DFT results

Within r2SCAN, RbRu(SO$_{4}$)$_{2}$ (space group C2/m, monoclinic) is found to have a Rb-site V$_{zz}$ of -4.29 ×10²¹ V/m², a rubidium electric field gradient (EFG) asymmetry parameter of 0.42, a magnitude of e²qQ/h at the Rb site of 13.9 MHz, a highest Rb NQR frequency of 7.12 MHz, a Ru-site V$_{zz}$ of -16.5 ×10²¹ V/m² and a ruthenium electric field gradient (EFG) asymmetry parameter of 0.66.